According to r²SCAN, F at the coincidence interface of Cu(111) with bcc Ta(110) (one solute atom per 0.78 nm², matched at 14:10 surface cells, rotated by 10.2°, Ta strained by 3.1% and -2.7%) (remark: not checked against measurements; an idealized interface, with no sites tried inside the Ta) has a segregation energy from a substitutional site in bulk Cu (negative if bound) (most stable site) of -1.64 eV.
According to r²SCAN+rVV10, Ce-doped polar orthorhombic (Pca2_1) ZrO₂ with Ce on 6.25% of cation sites, the dopants filling adjacent cation planes normal to the polar phase's c axis in turn (mechanically free Zr₃₀Ce₂O₆₄ cell, single-domain switching by way of Pbcm, oxygen traversing the cation layers) (remark: this method missed its lab check; real films switch at far lower fields) has an intrinsic coercive field from the path's steepest slope (forward) of 13.0 MV/cm and an intrinsic coercive field from the path's steepest slope (backward) of 13.0 MV/cm.
At the ωB97M-V//ωB97X-D3(BJ) level, the gas-phase dissociation CMe⁺ → C⁺ + CH3 (remark: not checked against measurements) shows a dissociation energy at 0 K of 6.76 eV.
At the rev-vdW-DF2 level, a 4-layer WSe₂ homostructure with AbA CaC AbA BaB interlayer registry (stacking sequence read from the bottom up, capital letters denote anions) (remark: not checked against measurements) shows a lattice constant (fixed at the lone layer's) of 3.299 Å, an interlayer binding energy (per interface) of 22.65 meV/Å², an electrostatic potential step (vacuum above minus below) of -0.1 mV and an out-of-plane 2D polarization (positive upward) of -0.001 pC/m.
At the r²SCAN level, H interstitial defect in amorphous InGaZnO₄, cooling rate = 270 K/ps (charge: -1, H–In bond: 1.73 Å, nearest O to H: 2.83 Å) (remark: a learned potential made the glass; this method's wavenumbers just missed their lab check) shows a highest harmonic wavenumber of H of 1775 cm-1 and a Bader charge of H of -0.33 e.
According to CCSD(T)//ωB97X-D3(BJ), the gas-phase dissociative electron attachment e⁻ + HNiPr2 → CH3CHNHCH(CH3)2 + CH3⁻ (parent molecule: diisopropylamine) (remark: not checked against measurements) has a thermochemical threshold energy at 0 K of 3.39 eV.
At the r²SCAN+rVV10 level, an F atom (bonded to Si) of intact adsorbed SiF4 on amorphous Al2O3 with 7.2 F per nm² (coverage 0.90 per nm²) (remark: one small patch, and a learned potential made the glass; the surface is metastable, as it has a lower form; at best metastable, as a reacted form is lower; a bond of the surface opens) shows a bond length F-Si of 1.57 Å and a height above the adsorbate-free surface's top heavy atom of 0.1 Å.
At the HSE06 on r²SCAN+rVV10 geometries level, RP-phase Ca₂HfO₄ (Pbca (No. 61), (001) film strained biaxially by +2%) (remark: not checked against measurements) shows a theoretical band gap of 5.88 eV.
According to rev-vdW-DF2, the elementary step CCHCO* → CHC* + CO* over Ir(111) in the presence of 4.8 preadsorbed CH₃C species per nm² (slab cell with a surface area of 1.03 nm²) (remark: not checked against measurements) has a reaction energy (each species adsorbed separately) of -0.01 eV.
At the r²SCAN-D4//ωB97X-D3(BJ) level, the NH⁻ + C dissociation channel of electron attachment to an isolated HNC molecule (parent molecule: hydrogen isocyanide) (remark: not checked against measurements) shows a thermochemical threshold energy at 0 K of 8.54 eV.
According to rev-vdW-DF2 with HSE06 band edges, As on Al's site in ScAl7N8 [Cm] (an ordered alloy, on the 2a site with 4 N neighbours at a mean 1.91 Å, with the pure elements as reservoirs) (remark: not checked against measurements) has a formation energy with Fermi level in mid gap of 5.31 eV and a most stable charge with Fermi level in mid gap of 2 e.
At the ωB97X-D3(BJ) level, the transition state (TS) of Al(CH₃)₃(g) + cyclo[OSiH₂OSiH₂OSiH₂](g) → Al(OSiH₂OSiH₂OSiH₂CH₃)(CH₃)₂(g) (singlet path; second reactant: a molecular model of a siloxane ring of three Si; surface modeled: silica) shows a Al-C distance (breaking bond) of 2.14 Å, a Al-C Mayer bond order (breaking bond) of 0.53, a Si-O distance (breaking bond) of 1.87 Å, a Si-O Mayer bond order (breaking bond) of 0.61, a Al-O distance (forming bond) of 1.81 Å and a Al-O Mayer bond order (forming bond) of 0.65.
At the vdW-DF2 level, the SiH₃/RuAl(110) adsorption system with a bare substrate (molecular adsorption, coverage 1.00 nm⁻²) (remark: the same calculation in r2SCAN+rVV10 missed its lab check; partly dissociated, with a bond stretched by over 18%; at best metastable, as a reacted form is lower in r2SCAN+rVV10) shows an adsorption energy (negative if bound) of -2.01 eV.
At the ωB97X-D3(BJ) level, gaseous SiMe(SiH3)⁺ (doublet, cation of: methyl(silyl)silicon) shows a Si-C distance (center to ligand) of 1.833 Å, a Si-Si distance of 2.387 Å and a C-Si-Si angle (at the central atom) of 120 degrees.
At the rev-vdW-DF2 level, an ordered monolayer of the sulfonic acid C12H26O3S (R-SO3H → RSO3* + ½ H2, R = dodecyl) on bare (100) surface of TiN (surface density 3.2 molecules per nm², 2 in each cell) (remark: this kind of calculation missed its lab check) shows a monolayer thickness (from the uncoated surface's top atom to the molecules', not counting H) of 12.1 Å.
At the r²SCAN level, a native aluminum interstitial in Al₃V (vanadium trialuminide) [No. 139] (Al-Al split interstitial at an Al site, axis close to ⟨001⟩, Al3Ti-type (D0_22) structure) shows a relaxation volume (108-site supercell) of 24.8 Å³.
At the rev-vdW-DF2 level, Ti(N(CH3)2)2Cl adsorbed on Si-terminated C54-TiSi2(111) (remark: this method missed its lab check; some starts fell apart, so it may be short-lived) shows a formation energy (against Ti(s), CH4(g), NH3(g), HCl(g) and H2(g)) of -0.20 eV.
At the PBEsol ΔSCF on r²SCAN+rVV10 geometries level, a Mo atom (in CH3Cl3MoO; bonded to O and 3 Cl, and to 2 O of the surface) of the adsorbed product of the step O-MoCl4* + MeOH → O-MoCl3(OMe)* + HCl (earlier: MoCl5 binds at O-H and loses Cl as HCl) on α-cristobalite SiO2(101) with 4.9 single silanols per nm² (coverage 0.61 per nm²) (remark: its lab check passed, but had no case like this; its calibration, in a metal, may not carry over; the product may have lower forms; about the mean of a spin-split line; functionals disagree widely; less sure for a transition metal in a compound) shows a core-level Mo 3d5/2 binding energy (from the vacuum level of the adsorbate-free surface, calibrated to one measured line) of 237.60 eV.
At the DD-RSH-CAM level, zirconium substituting for hafnium in monoclinic hafnium(IV) oxide [No. 14] (remark: less sure for a partly filled d or f shell) shows a transition level above valence band (0/-1) of 6.31 eV and a transition level below conduction band (0/-1) of 0.47 eV.
At the rev-vdW-DF2 level, the reaction CN* → C* + N* on Cu(111) (remark: not checked against measurements) shows a reaction energy (each species adsorbed separately) of 3.30 eV.
At the r²SCAN level, an O atom (bonded to 2 In, 1 Ga and 1 Zn; 2.97 Å from the defect) at an O vacancy holding two H (charge +2; as one H on metal and a hydroxyl; the missing O was bonded to 3 In and 1 Zn; nearest metals Zn at 1.8 Å, In at 2.1 Å, In at 2.4 Å, In at 2.4 Å and Ga at 3.8 Å) in amorphous phase of In-Ga-Zn-O with 2:1:1 cation stoichiometry (remark: such values missed their lab check; a learned potential made the glass) shows a quadrupole coupling C_Q of ¹⁷O of -2.03 MHz and a field-gradient asymmetry η of 0.64.
According to HSE06 on r²SCAN geometries, slip by 1/3[-12-10] on (10-10) in ZnS [P63mc] (between atomic planes 1.10 Å apart, between its closer planes) (remark: not checked against measurements) has a unstable stacking fault energy (relaxed only along the normal) of 1153 mJ/m².
According to ωB97X-D3(BJ), gaseous VF4⁺ (singlet, cation of: vanadium tetrafluoride) has a Hirshfeld charge on the V atom of 1.05 e and a Hirshfeld charge on each F atom of -0.01 e.
At the PBEsol + Boltzmann transport with a constant relaxation time level, CsCl-type ScPd (cell and coordinates from the r²SCAN meta-GGA) (remark: the same calculation in r2SCAN missed its lab check on Hall coefficients for a constant mean free path) shows an ordinary weak-field Hall coefficient at 295 K (negative if electron-like) of -0.445 ×10⁻¹⁰ m³/C.